Task: estimate the r2SCAN meta-GGA result for the (011) facet of orthorhombic MgCuZn (Imma, No. 74).
Answer: surface energy per unit area 1.41 J/m^2

Task: estimate the r²SCAN+rVV10 result for the (11-20) facet of trigonal germanium ditelluride (P-3m1, No. 164).
Answer: surface energy per unit area 0.35 J/m^2

Q: What does r2SCAN meta-GGA give for the (121) surface of ZrFeCo (Imma)?
A: The surface energy per unit area is 2.26 J/m^2.

Task: estimate the r²SCAN+rVV10 result for the (110) facet of tetragonal HgSc₂SnS₆ (I4₁/amd, No. 141).
Answer: surface energy per unit area 0.55 J/m^2

Task: estimate the r2SCAN meta-GGA result for the (301) facet of orthorhombic Ti₃O (Pmma, No. 51).
Answer: surface energy per unit area 2.28 J/m^2

Q: What does r2SCAN meta-GGA give for the (102) surface of Hg3BeS4 (I-42m)?
A: The surface energy per unit area is 0.29 J/m^2.

Q: What does r2SCAN meta-GGA give for the (100) facet of tetragonal LuHfN₂ (I4₁/amd, No. 141)?
A: The surface energy per unit area is 1.53 J/m^2.

Task: estimate the r²SCAN+rVV10 result for the (01-18) facet of rhombohedral AlSbSi₂As₈Te₆ (R3, No. 146) (remark: may be polar).
Answer: surface energy per unit area 0.44 J/m^2

Task: estimate the r2SCAN meta-GGA result for the (10-11) facet of rhombohedral CaLaSb₂ (R-3m, No. 166).
Answer: surface energy per unit area 0.50 J/m^2

Task: estimate the r2SCAN meta-GGA result for the (110) facet of tetragonal NaBaHfSbO₆ (P4₂/mmc, No. 131) (remark: may be polar).
Answer: surface energy per unit area 1.28 J/m^2

Task: estimate the r²SCAN+rVV10 result for the (0001) facet of trigonal Na₄Zr₄In₃N₂ (P3m1, No. 156).
Answer: surface energy per unit area 0.39 J/m^2

Q: What does r²SCAN+rVV10 give for the (10-11) surface of MgHgTe2 (R-3m) (remark: perhaps lowered by a distortion)?
A: The surface energy per unit area is 0.28 J/m^2.

Q: What does r2SCAN meta-GGA give for the (110) facet of cubic Sc₃Zn₃N (Fd-3m, No. 227)?
A: The surface energy per unit area is 1.68 J/m^2.

Task: estimate the r2SCAN meta-GGA result for the (103) facet of tetragonal NaLiMg₂Zn₂Al₂Te₈ (P-4, No. 81).
Answer: surface energy per unit area 0.38 J/m^2

Task: estimate the r2SCAN meta-GGA result for the (01-11) facet of trigonal Ba₃MgSi₂O₈ (P-3m1, No. 164).
Answer: surface energy per unit area 0.91 J/m^2

Q: What does r2SCAN meta-GGA give for the (11-3) facet of monoclinic Nd₂Re₃B₆ (C2/c, No. 15)?
A: The surface energy per unit area is 2.06 J/m^2.

Q: What does r2SCAN meta-GGA give for the (0001) facet of trigonal Hg₂Sc₃Hf₃SnN₅ (P3m1, No. 156)?
A: The surface energy per unit area is 0.45 J/m^2.

Q: What does r²SCAN+rVV10 give for the (001) facet of monoclinic W₃SeS₅ (Cc, No. 9)?
A: The surface energy per unit area is 0.19 J/m^2.

Task: estimate the r2SCAN meta-GGA result for the (111) facet of monoclinic HfSnO₄ (P2/c, No. 13).
Answer: surface energy per unit area 1.47 J/m^2

Q: What does r2SCAN meta-GGA give for the (211) facet of tetragonal TiMo₂Au (P4₂/mmc, No. 131)?
A: The surface energy per unit area is 2.31 J/m^2.

Q: What does r2SCAN meta-GGA give for the (110) facet of cubic Co₂TiSi (Fm-3m, No. 225)?
A: The surface energy per unit area is 2.42 J/m^2.

Q: What does r²SCAN+rVV10 give for the (-212) facet of triclinic Cs₆TlPb₅Br₁₈ (P-1, No. 2) (remark: perhaps lowered by a distortion)?
A: The surface energy per unit area is 0.24 J/m^2.

Task: estimate the r2SCAN meta-GGA result for the (211) facet of triclinic Ba₁₆CuHf₃O₂₄ (P-1, No. 2).
Answer: surface energy per unit area 0.75 J/m^2

Q: What does r²SCAN+rVV10 give for the (132) surface of SnGe9 (I-4) (remark: may be polar)?
A: The surface energy per unit area is 1.25 J/m^2.